DFT results

Crystal  Symmetry  Functional  Remark  Formation energy [eV per atom]
Nb3Cr  P4/mmm  AM05  doubtful: it includes the strain energy of another functional's geometry  0.08